First-principles data

PBEsol run on indium(I) oxide (Pn-3m) finished: ρ = 6.431 g/cm3, mean nearest-neighbour (NN) spacing = 2.176 Å, lattice parameter a = 5.024 Å, ⟨d⟩ from the In site to its 2 NNs = 2.176 Å; vs experimental value: In2O (phase not stated): density = 6.99 g/cm³
PBEsol run on ordered InAs0.5Sb0.5 (P3m1) finished: ρ = 5.632 g/cm3, mean nearest-neighbour (NN) spacing = 2.698 Å, lattice parameter a = 4.453 Å, c lattice constant = 21.96 Å, ⟨d⟩ from the In site to its 4 NNs = 2.735 Å
PBEsol run on Ti-Zr-Al compound Ti2Zr3Al (R32) finished: ρ = 5.640 g/cm3, mean nearest-neighbour (NN) spacing = 2.981 Å, lattice parameter a = 5.272 Å, c lattice constant = 14.54 Å, ⟨d⟩ from the Ti site to its 12 NNs = 3.023 Å
LDA run on Nb-Pt-Zn compound Nb4PtZn (C2/m) finished: ρ = 10.74 g/cm3, mean nearest-neighbour (NN) spacing = 2.769 Å, lattice parameter a = 9.651 Å, lattice constant b = 3.678 Å, c lattice constant = 5.763 Å, angle between the a and c axes of the conventional cell = 107.2 degrees
PBEsol run on BiInC3N6 (R3c) finished: ρ = 4.249 g/cm3, mean nearest-neighbour (NN) spacing = 1.427 Å, lattice parameter a = 6.411 Å, c lattice constant = 29.25 Å, ⟨d⟩ from the Bi site to its 6 NNs = 2.430 Å
PBE+D3(BJ) run on platinum zirconium selenide Pt4ZrSe10 (P-3m1) finished: ρ = 8.841 g/cm3, mean nearest-neighbour (NN) spacing = 2.556 Å, lattice parameter a = 3.754 Å, c lattice constant = 25.57 Å, ⟨d⟩ from the Pt site to its 6 NNs = 2.521 Å
rev-vdW-DF2 run on ZnSnN2 (P-6m2) finished: ρ = 6.532 g/cm3, mean nearest-neighbour (NN) spacing = 2.034 Å, lattice parameter a = 3.522 Å, c lattice constant = 5.019 Å, ⟨d⟩ from the Sn site to its 3 NNs = 2.034 Å
PBE run on tin ditelluride (Fd-3m) finished: ρ = 6.124 g/cm3, mean nearest-neighbour (NN) spacing = 2.997 Å, lattice parameter a = 11.75 Å, ⟨d⟩ from the Te site to its 3 NNs = 2.997 Å
PBEsol run on FeCr2O4 (Fd-3m), -2% uniaxial strain along [110] finished: ρ = 5.294 g/cm3, mean nearest-neighbour (NN) spacing = 1.950 Å, d_min(O–first shell) = 1.939 Å, longest O–X distance (X = first-shell neighbor) = 1.986 Å, average lateral strain = 0.665 %; vs experimental value: unstrained FeCr2O4 (spinel, Fd-3m): density = 5.085 g/cm³ (X-ray density)
PBE run on Al2PCl (R-3m) finished: ρ = 2.530 g/cm3, mean nearest-neighbour (NN) spacing = 2.622 Å, lattice parameter a = 3.746 Å, c lattice constant = 19.51 Å, ⟨d⟩ from the Al site to its 3 NNs = 2.526 Å
PBE run on ZrNbGe2 (Immm) finished: ρ = 7.519 g/cm3, mean nearest-neighbour (NN) spacing = 2.702 Å, lattice parameter a = 3.804 Å, lattice constant b = 4.946 Å, c lattice constant = 7.733 Å, ⟨d⟩ from the Nb site to its 4 NNs = 2.692 Å
PBEsol run on Na-Mg-Ag compound Na4MgAg (I422) finished: ρ = 2.147 g/cm3, mean nearest-neighbour (NN) spacing = 3.107 Å, lattice parameter a = 7.896 Å, c lattice constant = 5.559 Å, ⟨d⟩ from the Ag site to its 2 NNs = 2.779 Å
PBEsol run on magnesium thioaluminate (Fd-3m), biaxial ε∥ = +0.5%, (001) plane finished: ρ = 2.606 g/cm3, mean nearest-neighbour (NN) spacing = 2.416 Å, d_min(Al–first shell) = 2.420 Å, longest Al–X distance (X = first-shell neighbor) = 2.431 Å, (001) out-of-plane strain = -0.673 %
PBEsol run on lead mercury gallium oxide Pb2HgGa2O6 (R-3m) finished: ρ = 7.664 g/cm3, mean nearest-neighbour (NN) spacing = 1.938 Å, lattice parameter a = 5.920 Å, c lattice constant = 18.21 Å, ⟨d⟩ from the Pb site to its 3 NNs = 2.340 Å
PBE run on HgHfNSb (P3m1) finished: ρ = 8.222 g/cm3, mean nearest-neighbour (NN) spacing = 2.301 Å, lattice parameter a = 4.426 Å, c lattice constant = 6.130 Å, Hf-site bond distance averaged over the first neighbor shell = 1.905 Å
PBEsol run on In2NP (P3m1) finished: ρ = 5.687 g/cm3, mean nearest-neighbour (NN) spacing = 2.262 Å, lattice parameter a = 3.812 Å, c lattice constant = 6.372 Å, ⟨d⟩ from the P site to its 4 NNs = 2.479 Å
PBEsol run on indium gallium aluminum arsenide InGaAlAs3 (P3m1) finished: ρ = 4.917 g/cm3, mean nearest-neighbour (NN) spacing = 2.479 Å, lattice parameter a = 4.110 Å, c lattice constant = 10.07 Å, ⟨d⟩ from the As site to its 4 NNs = 2.519 Å
PBE+D3(BJ) run on bismuth telluride iodide (P21/c) finished: ρ = 6.719 g/cm3, mean nearest-neighbour (NN) spacing = 3.003 Å, lattice parameter a = 7.394 Å, lattice constant b = 8.708 Å, c lattice constant = 7.619 Å, angle between the a and c axes of the conventional cell = 110.9 degrees; vs experimental value: BiTeI (P3m1): density = 6.91 g/cm³
PBE run on La3Ge2N3O4 (Immm) finished: ρ = 7.115 g/cm3, mean nearest-neighbour (NN) spacing = 2.144 Å, lattice parameter a = 3.795 Å, lattice constant b = 3.881 Å, c lattice constant = 21.17 Å, ⟨d⟩ from the Ge site to its 5 NNs = 1.925 Å
PBEsol run on titanium tungsten nitride Ti2WN3 (I4/mmm) finished: ρ = 9.344 g/cm3, mean nearest-neighbour (NN) spacing = 2.093 Å, lattice parameter a = 3.001 Å, c lattice constant = 12.70 Å, ⟨d⟩ from the W site to its 6 NNs = 2.128 Å
r2SCAN+rVV10 run on GaIn7GeSe7 (P3m1) finished: ρ = 5.481 g/cm3, mean nearest-neighbour (NN) spacing = 2.631 Å, lattice parameter a = 3.951 Å, c lattice constant = 33.59 Å, ⟨d⟩ from the Ge site to its 3 NNs = 2.813 Å
PBE run on hafnium tungsten niobium silicide HfWNb2Si4 (Pm) finished: ρ = 8.755 g/cm3, mean nearest-neighbour (NN) spacing = 2.548 Å, lattice parameter a = 4.983 Å, lattice constant b = 3.969 Å, c lattice constant = 6.334 Å, angle between the a and c axes of the conventional cell = 90.22 degrees
PBE run on potassium silver indium selenide KAgIn2Se4 (I-4), pressure: 4 GPa finished: ρ = 5.483 g/cm3, mean nearest-neighbour (NN) spacing = 2.663 Å, d_min(K–first shell) = 3.168 Å, longest K–X distance (X = first-shell neighbor) = 3.168 Å, volumetric change = -18.52 %
PBEsol run on FeLiNO4 (Pnma) (remark: not the ground state) finished: ρ = 3.691 g/cm3, mean nearest-neighbour (NN) spacing = 1.555 Å, lattice parameter a = 9.772 Å, lattice constant b = 5.777 Å, c lattice constant = 4.488 Å, ⟨d⟩ from the N site to its 4 NNs = 1.402 Å